Computed values

AgCu6In (P-6m2), substitutional Fe impurity at the Cu site (Fe_Cu) (site 1 of 2), 1/18 substitution
functional: DFT-PBEsol
energy of substitution: 0.89 eV

RuIrNi2Al4 (R-3m), neutral Ir monovacancy (V_Ir), simulation box of 32 atoms
functional: DFT-PBEsol
near-Fermi-level density of states (DOS, window half-width ≈ 0.4 eV): 0.411 states/eV per atom

Mg6CuZn (I4/mmm)
functional: DFT-r2SCAN
lattice parameter a: 4.506 Å
c-axis length: 15.25 Å
ρ: 2.947 g/cm³
avg. NN distance rNN: 2.860 Å
minimum interatomic distance: 2.761 Å

Sc7TaPt2Pd4Zn2 (Cm), short dopant–dopant distance
functional: DFT-PBEsol
remark: doubtful: the cells may differ in a second way, such as a distortion that only some of them made, so their differences needn't come from the stated change
pair interaction energy (negative = attractive): -0.250 eV

ordered Hf0.5Ti0.5SSe (C2/m), ultrathin sheet, 1L
functional: SCAN+rVV10
electron affinity: 5.48 eV

CsCl-type NpAs (Pm-3m), (110) surface, 9.7 Å film
functional: DFT-r2SCAN
near-Fermi-level density of states (DOS, window half-width ≈ 0.2 eV): 0.959 states/eV per atom
spin polarization around the Fermi energy: 82.33 %
highest spin moment of any atom: 3.999 μB

ZrTiMoCu (F-43m), substitutional Ta impurity at the Ti site (Ta_Ti), 1/8 substitution
functional: vdW-DF2
energy of substitution: 0.29 eV

CuSO3 (C2/m)
functional: PBEsol+DMFT
largest long-lived d-shell local moment in the paramagnetic state: 0.851 μB
largest unscreened (instantaneous) d-shell local moment: 0.939 μB

HfNb2P (Cmcm), (010) surface, film thickness 14.7 Å
functional: DFT-PBEsol
near-Fermi-level density of states (DOS, window half-width ≈ 0.2 eV): 0.702 states/eV per atom

Tl5F3Br2 (C2/m), substitutional S impurity at the Br site (S_Br), 25% S substitution
functional: DFT-HSE06
remark: doubtful
total spin moment ms of the cell: 1 μB
highest spin moment of any atom: 0.381 μB

VCo2Ni (R-3m), (0001) surface, film thickness 6.0 Å
functional: DFT-PBEsol
remark: doubtful
specific surface energy: 3.15 J/m²

Ti3SiN2 (P63/mmc), substitutional Sn impurity at the Si site (Sn_Si), 1/8 substitution
functional: DFT (LDA)
remark: doubtful: it includes the strain energy of another functional's geometry
energy of substitution: 0.97 eV

Ti3Nb2Ru5 (P2/m), (110) surface, film thickness 8.4 Å
functional: HISS
near-Fermi-level density of states (DOS, window half-width ≈ 0.2 eV): 0.360 states/eV per atom

NbW (Fd-3m), (111) surface, film thickness 7.4 Å
functional: DFT-PBEsol
work function Φ: 3.51 eV

MgPb4S4Se (C2/m), substitutional As impurity at the Se site (As_Se), 1/5 substitution
functional: DFT-HSE06
computed widest gap in the density of states around EF: 0.995 eV
computed electronic gap between occupied and empty levels: 0.000 eV

Zr2Sn3Se10 (C2/m), sheet, 1 layer
functional: rVV10
VBM depth below vacuum: 6.02 eV